Calculated properties

| compound | case | functional | remark | result |
|---|---|---|---|---|
| gaseous CoCp(NCMe) | name: (acetonitrile)(cyclopentadienyl)cobalt | r2SCAN-D4//ωB97X-D3(BJ) | not checked against measurements; a ground state's spin is unsure | vertical ionisation energy (VIE) 6.94 eV; IE_ad (rearranged cation structure) 6.13 eV; electron affinity at the fixed neutral geometry 0.27 eV |
| gaseous ScCl2(OiPr) | name: dichloro(isopropoxo)scandium | CCSD(T)//ωB97X-D3(BJ) | not checked against measurements | vertical ionisation energy (VIE) 10.72 eV; adiabatic IP 9.89 eV; electron affinity at the fixed neutral geometry 0.91 eV; electron affinity E(optimized neutral) − E(optimized anion) 1.11 eV; vertical detachment energy (VDE) of the anion 1.37 eV |